Calculated properties

[GGA-PBEsol] hexagonal niobium diboride: mean density of states in a window of roughly ±0.2 eV centred on E_F = 0.340 states/eV per atom, mean magnitude of the group velocity on the Fermi surface = 8.262 10⁵ m/s
[GGA-PBEsol] AuSn₄P₂ (No. 12): mean density of states in a window of roughly ±0.2 eV centred on E_F = 0.330 states/eV per atom